Computed values

Task: estimate the r²SCAN+rVV10 result for Al-doped 180° (110) domain wall (Al on the Hf site) in the polar orthorhombic Pca2_1 phase of Hf0.5Zr0.5O2 (with the tetragonal pattern reversed and the polar layers in register, cations ordered in planes that alternate along c, charge -1, defect at (0.5, 0.5, 0) of the non-polar parent's cell, one defect per 74 Å² of wall, wall moving with oxygen crossing the cation plane) (remark: not checked against measurements; depends on the cell's width).
Answer: barrier for the same area of wall without the defect 0.245 eV

Q: What does LDA on r²SCAN+rVV10 geometries give for an O vacancy at the 180° domain wall on (010) in polar orthorhombic (Pca2₁) Hf0.5Zr0.5O2 (Pbca-like wall with tetragonal mode reversed and polar layers in registry, layered cation order along c, q = +2, defect at (0.25, 0.75, 0.25) in the nonpolar parent cell, 3-fold coordinated O site, one defect per 53 Å² of wall, wall motion with O passing through the cation plane) (remark: not checked against measurements)?
A: The barrier for the same area of wall without the defect is 0.766 eV.